First-principles data

Within PBEsol, a 180° domain wall on the (010) plane of Pca2_1 ZrO2 (with the tetragonal pattern kept and the polar layers in register, strained across the polar axis by -3% along a and 0% along b) (remark: not checked against measurements; the wall didn't survive in r2SCAN+rVV10; the cell's two walls differ; the step's two ends differ) is found to have a domain-wall migration barrier for a one-step shift of the whole wall, with O staying in its cation tetrahedron of 29.4 mJ/m².

S on O's site in bixbyite In2O3 (Ia-3) (charge +1, spin 1/2, about C1 symmetry, nucleus: In with 6 O at 2.16 to 2.23 Å, 3.5 Å from the atom with the most spin) was studied in r2SCAN on HSE06 geometries (remark: this charge is never the stable one; the isotropic part lacks core polarization), where its ¹¹⁵In isotropic hyperfine constant equals -54.1 MHz and its axial hyperfine parameter b for indium-115 (with A∥ = a + 2b) equals -1.43 MHz.

wurtzite AlN co-doped with Zn (33.3% of cation sites) and Ta (16.7% of cation sites) (stress-free, one quasi-random Al24Zn16Ta8N48 cell) was studied in LDA (remark: the same calculation in r2SCAN+rVV10 missed its lab check), where its optical dielectric constant normal to the c-axis equals 6.17 and its ε∞ parallel to c equals 6.74.

gaseous MoOS (name: oxosulfidomolybdenum) was studied in B2GP-PLYP-D3(BJ)//ωB97X-D3(BJ) (remark: the singlet is spin-contaminated, so the true gap is probably about twice this), where its electronic energy of the singlet state with respect to the triplet state equals 0.24 eV.

Within PBEsol on HSE06 geometries, the point defect Zr_Si in β-trisilicon tetranitride (charge -1, spin 1/2, about Cs symmetry, nucleus: Si with 4 N at 1.73 to 1.74 Å, 4.59 Å from the atom with the most spin) (remark: the isotropic part lacks core polarization) is found to have an isotropic part of the ²⁹Si hyperfine tensor of -61.3 MHz and a silicon-29 dipolar hyperfine coupling constant (A∥ − A_iso)/2 of -2.94 MHz.

solid Sc(C5H5)3 (molecular crystal, space group P212121, 4 formula units per primitive cell, hypothetical packing copied from the Yb analogue) was studied in r2SCAN-D4//rev-vdW-DF2 (remark: the same calculation in rev-vdW-DF2 missed its lab check on differences between like compounds), where its magnitude of the static lattice energy (vibrations neglected) equals 106.9 kJ mol⁻¹, its Δ_subH at 298 K equals 101.5 kJ mol⁻¹ and its D4 London dispersion contribution to the sublimation energy (no vibrations) equals 63.2 kJ mol⁻¹.

Within harmonic transition-state theory on optB88-vdW//rev-vdW-DF2, the reaction H2* → 2 H* on Al-terminated RuAl(100) precovered with 14.9 F per nm² (1.07 nm² cell) (remark: the same calculation in rev-vdW-DF2 missed its lab check on clean surfaces' barriers; the surface itself rearranges) is found to have a log10 of the rate constant of the forward reaction in s⁻¹ at 200 °C of -7.3, a log10 of the rate constant of the forward reaction in s⁻¹ at 300 °C of -4.4, a log10 of the rate constant of the forward reaction in s⁻¹ at 400 °C of -2.3, a log₁₀(k_−1/s⁻¹), reverse step, per site with θ = 1 for each reacting adsorbate, T = 300 °C of -7.1 and a log10 of the reactive sticking coefficient at 300 °C, neglecting site blocking by the layer of -16.1.

The Si_Zn–Va_Zn pair in zincite (zinc monoxide) (charge +2, spin 1, about Cs symmetry, nucleus: O with 4 Zn at 1.95 to 1.99 Å, 3.02 Å from the atom with the most spin, mean of 2 alike) was studied in DD-PBE0 on HSE06 geometries, where its ¹⁷O Fermi contact term equals -2.24 MHz, its ¹⁷O axial hyperfine parameter b with A∥ = a + 2b equals -3.36 MHz, its ¹⁷O quadrupole coupling constant equals -0.74 MHz and its ∫(ρ↑ − ρ↓) dV over the atom's Voronoi cell equals 0.036 electrons.

An O atom (bonded to 2 In, 1 Ga and 1 Zn; 2.80 Å from the defect) at an O vacancy holding one H (charge -1; as H on metal; the missing O was bonded to 2 In and 2 Zn; nearest metals Zn at 1.9 Å, In at 2.0 Å, In at 2.5 Å, Zn at 2.8 Å and In at 3.5 Å) in non-crystalline InGaZnO4 formed by cooling at 270 kelvin per picosecond was studied in HSE06 on r2SCAN geometries (remark: such values missed their lab check; a learned potential made the glass; metals trap two of the electrons, and in HSE06 such forms are almost never as stable as charge +1; includes a lasting rearrangement of the glass; the sign means little, as η is near 1), where its nuclear quadrupole coupling constant C_Q of ¹⁷O equals 2.73 MHz.

Within harmonic transition-state theory on optB88-vdW//rev-vdW-DF2, the reaction CH3CHCH* → CH2CHCH* + H* on Si-terminated IrSi(011) (axes b < a < c) (remark: the same calculation in rev-vdW-DF2 missed its lab check on barriers) is found to have a log10 of the rate constant of the forward reaction in s⁻¹ at 200 °C of 4.4, a log10 of the rate constant of the forward reaction in s⁻¹ at 300 °C of 6.0, a log10 of the rate constant of the forward reaction in s⁻¹ at 400 °C of 7.1 and a log₁₀(k_−1/s⁻¹), reverse step, per site with θ = 1 for each reacting adsorbate, T = 300 °C of 3.7.

Within HSE06 on r2SCAN geometries, interstitial C at the C core of the basal 30° Shockley partial in SiC (P63mc) (4H polytype, Burgers vector 1/3⟨1-100⟩, line along ⟨11-20⟩, glide plane (0001), core structure: glide set, with its core atoms paired along the line, one defect per 12.3 Å of line) (remark: not checked against measurements) is found to have a thermodynamically stable defect charge state at the core, midgap Fermi level of 0.00 e, a lowest-formation-energy charge state in the bulk crystal, EF at midgap of 0.00 e, a +2/+1 charge-state transition energy at the dislocation core, referenced to the bulk valence band edge of 0.51 eV, a +1/0 charge-state transition energy at the dislocation core, referenced to the bulk valence band edge of 1.28 eV, a Fermi level above the bulk VBM at which the defect in the bulk changes between charge states +2 and +1 of 0.99 eV and a Fermi level above the bulk VBM at which the defect in the bulk changes between charge states +1 and 0 of 1.52 eV.

An In atom (bonded to 6 O; to 5 O without the defect; 3.01 Å from the defect) at an O vacancy (charge +2; the missing O was bonded to 2 In and 1 Zn; nearest metals In at 2.1 Å, Zn at 2.2 Å, In at 2.3 Å, Zn at 2.9 Å and In at 2.9 Å) in amorphous oxide of In and Zn in the atomic ratio 1:1 was studied in r2SCAN (remark: not checked against measurements; a learned potential made the glass; without the cell's charged background, about 0.2 eV higher per unit of positive charge; with the core hole its sign may differ), where its initial-state In 1s core-level binding energy shift relative to the In average in the defect-free film equals 0.71 eV and its initial-state In 1s core-level binding energy shift relative to the same atom in the defect-free structure equals 0.51 eV.

the W(111)/wz-AlN(0001)/W(111) heterostructure under short-circuit conditions (8 cation planes thick, bcc W strained to fit the film, abrupt single-domain model) was studied in r2SCAN+rVV10 (remark: not checked against measurements), where its mid-film out-of-plane polarization as a fraction of the bulk value equals 99 %.

Within scalar-relativistic r2SCAN, a free pair of neutral niobium and iodine atoms (lowest electronic state found) is found to have a highest occupied one-electron energy level at an internuclear separation of 0.35 Å of -5.20 eV, a highest occupied one-electron energy level at an internuclear separation of 0.4 Å of -4.48 eV, a highest occupied one-electron energy level at an internuclear separation of 0.45 Å of -4.58 eV, a highest occupied one-electron energy level at an internuclear separation of 0.5 Å of -3.75 eV, a highest occupied one-electron energy level at an internuclear separation of 0.6 Å of -2.62 eV and a highest occupied one-electron energy level at an internuclear separation of 0.7 Å of -3.75 eV.

Within rev-vdW-DF2//r2SCAN+rVV10, the reaction Si2H6(g) → SiH3* + SiH3* (dissociative adsorption) at the two atoms of one dimer (bare Si and bare Si) on strained Si0.75Ge0.25(001)-(2×1):H, lattice-matched in plane to Si (−1.0%), with the reaction site excluded from the H coverage (2.36 nm² cell) (remark: r2SCAN+rVV10 missed its lab check on barriers; one random arrangement of the alloy) is found to have an Ea from the adsorbed state of 0.55 eV, a transition-state energy relative to the separated reactants of 0.14 eV, a reverse barrier height Eb,rev of 2.59 eV and an Ea,overall (largest energy increase from any state to a later one) of 0.55 eV.

an N dangling bond (backed by two Si) with Se in place of the N near the interface of Si4O5N2 on Si(001) (4.5 Å into the amorphous Si4O5N2 from interface 2) was studied in HSE06 (remark: one site in one model), where its net magnetic moment (spin only) in charge state 0 equals 0.00 Bohr magnetons, its shortest bond length of the Se atom, to Si, charge state 0 equals 2.247 Å and its IAO partial charge on Se (charge state 0) equals -0.35 e.

Within r2SCAN, Ag substituting for Cu at an extrinsic stacking fault (ESF) on (111) in copper (Cu) (Fm-3m) (remark: this method missed its lab check) is found to have a change in fault energy per 1% of sites, estimated for a dilute random solid solution of -0.6 mJ/m².

Within LAK, Mg4Rh7P6 (Im-3m) (r2SCAN structure) is found to have a G/A (ballistic) across (001) of 0.224 ×10¹⁵ S/m², a G/A (ballistic) across (110) of 0.241 ×10¹⁵ S/m² and a G/A (ballistic) across (111) of 0.253 ×10¹⁵ S/m².

Within rev-vdW-DF2, atomic Cl on the Ru(0001) surface (1.7 Cl atoms/nm², most stable site) is found to have a greatest distance moved by a host atom of 0.03 Å and a host-lattice strain energy of 0.03 eV.

antipolar orthorhombic (Pbca) Hf0.5Zr0.5O2 with Si on 6.25% of the cation sites (clamped to the polar phase's (001) plane at -1% biaxial strain, in its own lowest orientation, one quasi-random Hf15Zr15Si2O64 cell) was studied in HSE06 on r2SCAN+rVV10 geometries (remark: not checked against measurements), where its theoretical bandgap energy (counting any defect levels) equals 5.3 eV.

F migration by the interstitial mechanism in TaN (P-6m2) was studied in r2SCAN (remark: not checked against measurements; a lower path may have been missed), where its migration energy for three-dimensional diffusion excluding zero-point energy equals 4.91 eV and its zero-point-corrected energy barrier to three-dimensional migration equals 4.87 eV.

Within r2SCAN+rVV10, a surface O atom (bonded to Cl of the adsorbate; accepting an H bond from O; 0.3 Å below the adsorbate-free surface's top heavy atom) beside reacted ClF3 (split into ClFO (with O from the slab, with no bond to the surface) and 2 × F (on Al)) on a-Al2O3 functionalized with OH at 7.2 groups/nm² (coverage 0.90 per nm²) (remark: one small patch, and a learned potential made the glass; the surface is metastable, as it has a lower form; other products may be lower) is found to have an interatomic distance of the O-Cl bond (substrate to adsorbate) of 1.52 Å and an accepted H-bond length (H···acceptor, O donor) of 1.54 Å.

O vacancy with 2 added H atoms near the amorphous Al2O3/amorphous InGaZn4O7 interface (6.4 Å into the amorphous InGaZn4O7 from interface 1) was studied in r2SCAN (remark: one site in one model; the passivant doesn't stay bonded at the defect; a nearby site is lower; a lower state of another sort isn't counted; includes a wider rearrangement of the stack; not checked against measurements), where its energy released on binding 2 free H atoms, for EF = E_CBM of amorphous InGaZn4O7 equals 6.12 eV.

A Zn atom (bonded to 4 O; 3.40 Å from the defect) at an O vacancy (charge 0; the missing O was bonded to 1 In, 1 Ga and 1 Zn; nearest metals Ga at 1.6 Å, Zn at 1.8 Å, In at 2.0 Å, Zn at 3.4 Å and Ga at 3.5 Å) in amorphous multicomponent oxide with In, Ga and Zn cations in a mole ratio of 1:2:1 was studied in HSE06 on r2SCAN geometries (remark: such values missed their lab check; a learned potential made the glass), where its ⁶⁷Zn NMR quadrupolar coupling parameter C_Q equals 16.6 MHz.